DFT results

| Compound | Symmetry | Method | K0 [GPa] |
|---|---|---|---|
| Ca2AgMg | Amm2 | HSE06 hybrid DFT | 26 |